Simulation summary

Within DFT (PBEsol), iodine replacing selenium in cubic Tl3VSe4 in I-43m (site fraction 1/16) is found to have a net spin moment of the cell of 0.999 μB and a largest spin moment on one atom of 0.869 μB. Within DFT (PBE), a neutral phosphorus interstitial in wurtzite gallium monophosphide in P63mc (cell size N_atoms = 36) (remark: doubtful) is found to have a net spin moment of the cell of 0.001 μB and a largest spin moment on one atom of 0.000 μB. Cadmium replacing gold in rhombohedral LiAuF6 (lithium hexafluoroaurate) in R-3 (site fraction 1/4) was studied in r2SCAN meta-GGA, where its net spin moment of the cell equals 3 μB and its largest spin moment on one atom equals 0.400 μB. Sulfur replacing chlorine in tetragonal ordered CsCl0.5Br0.5 in P4/mmm (site fraction 1/8) was studied in r²SCAN+rVV10, where its net spin moment of the cell equals 1 μB and its largest spin moment on one atom equals 0.509 μB. Si substituting for Ga (site 1 of 2) in GaAl2Sb3 in P3m1 (1 in 6) was studied in r2SCAN meta-GGA (remark: doubtful), where its net spin moment of the cell equals 0.381 μB and its largest spin moment on one atom equals 0.048 μB. Within r2SCAN meta-GGA, a neutral Mg vacancy in MgCdHgSe3 in P3m1 (24-atom cell) (remark: doubtful: the moment doesn't fit the electron count, so bands are partly filled on this k-mesh) is found to have a net spin moment of the cell of 1.219 μB and a largest spin moment on one atom of 0.148 μB. A neutral Se vacancy (site 1 of 3) in a sheet of HfSSe (27-atom cell) was studied in DFT (PBEsol) (remark: doubtful), where its net spin moment of the cell equals 0.451 μB and its largest spin moment on one atom equals 0.035 μB. Barium replacing potassium in perovskite potassium trifluoronickelate in Pm-3m (site fraction 1/6) was studied in DFT (PBEsol) (remark: doubtful), where its net spin moment of the cell equals 0.000 μB and its largest spin moment on one atom equals 1.449 μB. Lanthanum replacing tantalum in orthorhombic Ta2NiS5 (tantalum nickel sulfide) in Cmcm (12.5% La-doped) was studied in PBE+D3(BJ), where its net spin moment of the cell equals 0.084 μB and its largest spin moment on one atom equals 0.030 μB. Within DFT-LDA, indium replacing tin in 1T-stannic selenide in P-3m1 (site fraction 1/9) (remark: doubtful) is found to have a net spin moment of the cell of 0.486 μB and a largest spin moment on one atom of 0.039 μB. Nitrogen replacing oxygen (next to 2 Al and 2 Y) in rhombohedral YAlO3 (yttrium monoaluminate) in R32 (16.7% N-doped) was studied in DFT (PBEsol), where its net spin moment of the cell equals 1 μB and its largest spin moment on one atom equals 0.532 μB. Within DFT (PBE), a neutral Br vacancy in vacancy-ordered double perovskite Cs2SnBr6 in Fm-3m (36-atom cell) (remark: doubtful: the moment doesn't fit the electron count, so bands are partly filled on this k-mesh) is found to have a net spin moment of the cell of 0.750 μB and a largest spin moment on one atom of 0.265 μB. N substituting for O (site 2 of 6) in Ta3VO10 in Amm2 (10% N) was studied in r2SCAN meta-GGA, where its net spin moment of the cell equals 1 μB and its largest spin moment on one atom equals 0.289 μB. Within HSE06 hybrid DFT, neutral antisite vanadium on the niobium sublattice in tetragonal VNbO4 in I41md (cell size N_atoms = 36) is found to have a net spin moment of the cell of 12 μB and a largest spin moment on one atom of 1.509 μB. Within DFT (PBE), a neutral vacant indium site in monoclinic YSc2InN4 in P2/m (cell size N_atoms = 32) (remark: doubtful: the moment doesn't fit the electron count, so bands are partly filled on this k-mesh) is found to have a net spin moment of the cell of 2.108 μB and a largest spin moment on one atom of 0.279 μB. Gallium replacing tin in tetragonal KLiSnN2 in P-4m2 (site fraction 1/6) was studied in DFT (PBEsol), where its net spin moment of the cell equals 0.999 μB and its largest spin moment on one atom equals 0.117 μB. Within DFT (PBEsol), bismuth replacing tin in cubic K2Sn2O3 (site fraction 1/8) (remark: doubtful) is found to have a net spin moment of the cell of 0.913 μB and a largest spin moment on one atom of 0.170 μB. A neutral vacant gallium site (site 3 of 4) in trigonal ordered GaSe0.75S0.25 in P3m1 (biaxial ε_∥ = -2.4% on (0001), 32 atoms/cell) was studied in DFT-LDA (remark: doubtful: the moment doesn't fit the electron count, so bands are partly filled on this k-mesh), where its net spin moment of the cell equals 0.557 μB and its largest spin moment on one atom equals 0.115 μB. Within LAK, antimony replacing germanium (site 2 of 3) in monoclinic ordered Ge1.5Si1.5N4 in Pm (site fraction 1/6) is found to have a net spin moment of the cell of 1 μB and a largest spin moment on one atom of 0.221 μB. A neutral vacant silicon site in monoclinic ordered Sn0.25Ge0.25Si0.5O2 in C2/m (cell size N_atoms = 36) was studied in DFT (PBEsol) (remark: doubtful: the moment doesn't fit the electron count, so bands are partly filled on this k-mesh), where its net spin moment of the cell equals 3.786 μB and its largest spin moment on one atom equals 0.484 μB. Tin replacing boron in a sheet of BN (boron nitride) (in-plane biaxial strain ε = +1.6%, substitution fraction 1/16) was studied in PBEsol+D3(BJ), where its net spin moment of the cell equals 1 μB and its largest spin moment on one atom equals 0.197 μB. Titanium replacing bismuth in a sheet of BiSbS3 (site fraction 1/4) was studied in DFT (PBE) (remark: doubtful: the moment doesn't fit the electron count, so bands are partly filled on this k-mesh), where its net spin moment of the cell equals 0.778 μB and its largest spin moment on one atom equals 0.525 μB. Bismuth replacing germanium (site 1 of 2) in monoclinic ordered Ge0.75Si0.25O2 in C2/m (site fraction 1/9) was studied in DFT (PBEsol) (remark: doubtful), where its net spin moment of the cell equals 0.926 μB. Within DFT (PBE), nitrogen replacing oxygen (site 2 of 4) in tetragonal ordered Hf0.25Zr0.75O2 in P-4m2 (12.5% N-doped) is found to have a net spin moment of the cell of 1 μB and a largest spin moment on one atom of 0.624 μB.